DFT results

We ran PBEsol+DMFT on Co substituting for Mg (Co_Mg) in AlB2-type magnesium diboride [P6/mmm, no. 191] (substitution level 1/8) and found that its largest lasting moment of a d shell in the paramagnet is 0.267 μB and its largest instantaneous moment of a d shell is 1.493 μB.
When a two-dimensional crystal of SnSSe [C2/c, no. 15] (layer count 3) is calculated with r2SCAN+D3(BJ), the theoretical smallest direct gap is 1.482 eV.
When Nb substituting for Zn in ZnSiO3 [Ibam] (12.5% Nb) is calculated with HSE06 (remark: doubtful), the net spin moment of the cell is 3 μB.
When a (11-20) film of ScInS2 (about 7 Å thick (on the ordered crystal's own axes)) is calculated with LDA, the theoretical smallest direct gap is 1.164 eV.
When Rb3Li2I5 [Immm] is calculated with HSE06, the lattice constant a is 4.588 Å, the lattice constant b is 6.264 Å and the lattice constant c is 27.30 Å.
We ran r²SCAN on Cu6As2PS7 [P1] (close pair) (remark: doubtful: the reference from which the result counts may be unsound) and found that its interaction energy of the pair (negative for attraction) is -0.133 eV.
We ran BEEF-vdW on Sr2NiCuAs2 [P-6m2, no. 187] (remark: doubtful) and found that its density of states within about 0.4 eV of the Fermi level is 0.435 states/eV per atom.
We ran HSE12 on the (110) surface plane of MgHg2SSe2 [Cmc21, no. 36] (slab thickness = 12.6 Å) and found that its electron affinity is 4.20 eV.
When a (101) film of ScZrSe (about 10 Å thick (on the ordered crystal's own axes)) is calculated with MS-B86bl, the density of states within about 0.2 eV of the Fermi level is 0.932 states/eV per atom.
We ran PBEsol on Al substituting for Mo in a sheet of MoTe2 (25% Al) (remark: doubtful: the moment doesn't fit the electron count, so bands are partly filled on this k-mesh) and found that its net spin moment of the cell is 1.119 μB and its largest spin moment on one atom is 0.241 μB.
When Nb substituting for Si (Nb_Si) in barium disilicide [P4332, no. 212] (substitution level 1/16) is calculated with vdW-DF2 (remark: doubtful: it includes the strain energy of another functional's geometry), the substitution energy is 1.56 eV.
We ran PBEsol on Al substituting for Ge (site 1 of 5) in Ti4GaGe7 [C2] (1 in 28) and found that its density of states within about 0.4 eV of the Fermi level is 0.312 states/eV per atom.
When the (100) surface plane of TaW5 [C2/m, no. 12] (slab thickness = 19.0 Å) is calculated with r2SCAN+SOC, the density of states within about 0.2 eV of the Fermi level is 0.500 states/eV per atom.
When a substitutional vanadium atom (site 1 of 4) in manganese [I-43m, no. 217] (substitution level 1/29) is calculated with r²SCAN (remark: doubtful), the density of states within about 0.4 eV of the Fermi level is 0.866 states/eV per atom, the spin polarisation near the Fermi level is 1.24 %, the net spin moment of the cell is 28.29 μB and the largest spin moment on one atom is 3.907 μB.
When Nb substituting for Sn (Nb_Sn) in MnCo2Sn [Fm-3m, no. 225] (substitution level 1/8) is calculated with BEEF-vdW, the density of states within about 0.4 eV of the Fermi level is 0.408 states/eV per atom, the spin polarisation near the Fermi level is 50.55 %, the net spin moment of the cell is 41.01 μB and the largest spin moment on one atom is 3.380 μB.
We ran HSE06 on Ba3PdPt2Mn3Ga3 [Cm, no. 8] and found that its theoretical band gap is 0.00 eV.